Simulation summary

Cd₄HgS₄Se (R3m) by r²SCAN → hole effective mass (harmonic mean over directions) 0.255 mₑ